[r2SCAN with the gap of HSE06, with independent particles] Hf₂TiRhIr₂BiSb₂ (I4̄m2): film's extinction coefficient k at 365 nm = 2.61, film's refractive index n at 365 nm = 3.99
[Boltzmann equation in r2SCAN] CaAlB3O7 (Cmme): share of the lattice thermal conductivity that is tunnelling between modes at 300 K by the Boltzmann equation in r2SCAN = 7.28 %, ratio of the best direction's lattice thermal conductivity to the worst's at 300 K by the Boltzmann equation in r2SCAN = 1.24, lattice thermal conductivity in r2SCAN at 300 K in the worst direction = 8.90 W/(m K), mean width of the phonons, as a share of their frequency, at 300 K by the Boltzmann equation in r2SCAN = 1.45 %, mean lattice thermal conductivity at 300 K by the Boltzmann equation in r2SCAN = 10.09 W/(m K)
[r2SCAN+rVV10] La₅AsS₄ (I4/mmm): volume = 26.1 Å³/atom
[r²SCAN] Ni₄Al₃Ge (Im3̄m): net moment = 0.00 μB/atom
[r2SCAN+U] Sm₄Cu₃MoO₁₂ (P2₁/m) (remark: 4f moments left out): net moment = 0.00 μB/atom
[r2SCAN+rVV10] Ca3YCoHf6Ti5O28 (P1): calculated band gap = 1.93 eV
[r²SCAN] Pb₄La₄Ti₇O₂₄ (101̄2) surface (P3̄): surface energy = 1.03 J/m2
[r²SCAN] Fe₃Cu₂Au₃ (1 0 4) surface (P4/mmm): surface energy = 1.48 J/m2
[r²SCAN] LaOs2B2 (Fddd): density = 11.68 g/cm³, energy above competing phases = -68 meV/atom, cohesive energy = 7.03 eV/atom, states at Fermi level = 0.31 per eV per atom
[self-consistent phonons (a learned potential corrected by r2SCAN+U, on DFT's structure as the potential relaxed it when warm)] Mn₃FeO₄ (C2/m), temperature: 300: lowest static frequency in the superlattice at 300 K by SCPH in a potential corrected to r2SCAN+U = 59 cm⁻¹, static frequency of the softest mode that doubles the cell at 300 K by SCPH in a potential corrected to r2SCAN+U = 80 cm⁻¹, static frequency of the lowest optical mode at Γ at 300 K by SCPH in a potential corrected to r2SCAN+U = 119 cm⁻¹, static frequency of the lowest optical mode at Γ, if it's polar, at 300 K by SCPH in a potential corrected to r2SCAN+U = 119 cm⁻¹, anharmonicity σ at 300 K by SCPH in a potential corrected to r2SCAN+U = 0.30, volume at 300 K by SCPH in a potential corrected to r2SCAN+U = 10.94 Å³ per atom
[r²SCAN] Hg₃IrO₆ (R3̄): density = 9.80 g/cm³, energy above competing phases = 78 meV/atom, cohesive energy = 3.03 eV/atom
[r²SCAN] PtGeO₄ (P2/m), temperature: 300: lattice thermal conductivity in its best direction at 300 K by the Boltzmann equation in r2SCAN = 46.99 W/(m K), mean lattice thermal conductivity with one isotope of each element at 300 K by the Boltzmann equation in r2SCAN = 32.84 W/(m K), share of the heat-carrying phonons' scattering that is by four-phonon collisions at 300 K by the Boltzmann equation in r2SCAN = 13.0 %, free path beyond which half of the heat is carried at 300 K by the Boltzmann equation in r2SCAN = 62.1 nm, lattice thermal conductivity along a at 300 K by the Boltzmann equation in r2SCAN = 23.89 W/(m K), lattice thermal conductivity along b at 300 K by the Boltzmann equation in r2SCAN = 46.99 W/(m K)